Simulation summary

With r²SCAN+rVV10, we obtain for YAlGaN₃ (Cc) (remark: doubtful: it includes the strain energy of another functional's geometry) an E_mix (ref. YAl₂N₃ and YGa₂N₃, both Cmc21) of 0.632 meV atom⁻¹.